Formula & Space group & System & Functional & Remark & Result \\
\hline
β-MoSi2 & P6222 & interstitial F & r2SCAN & may be far off, from a poor partition & Q$_{Bader}$(F), q = +1 -1.02 e; Q$_{Bader}$(F), q = -1 -0.99 e \\
ordered GeSe$_{0.75}$S$_{0.25}$ & P$\bar{1}$ & F$_{Se}$, chemically ordered alloy, 2i site, 3 Ge neighbors, mean bond length 2.57 Å & r2SCAN+rVV10 & - & Q$_{Bader}$(F), q = +1 -0.77 e; Q$_{Bader}$(F), q = -1 -0.79 e \\
substitutional F on the N site in the TiN(001)/m-HfO$_{2}$(010)/TiN(001) metal–insulator–metal stack & - & in the interfacial atomic layer of the electrode at interface 1, 5 Ti nearest neighbours, areal density 9.4×10¹³ cm⁻² & PBEsol & one site in one model & Bader partial charge of F -0.85 e \\
AlSb & F-43m & F on Sb's site & r2SCAN+rVV10 & may be far off, from a poor partition & Q$_{Bader}$(F), q = +2 -0.98 e; Q$_{Bader}$(F), q = 0 -1.02 e; Q$_{Bader}$(F), q = -2 -1.01 e \\